Simulation summary

When TaW6 (101) in I4/mmm, no. 139 (d_slab = 9.4 Å) is calculated with DFT-LDA (remark: doubtful: it includes the strain energy of another functional's geometry), the surface energy is 4.54 J m⁻².
We ran PBEsol+D3 on SrAu2SiSe4 (100) in I222, no. 23 (d_slab = 6.6 Å) (remark: doubtful: it includes the strain energy of another functional's geometry) and found that its surface energy is 0.67 J m⁻².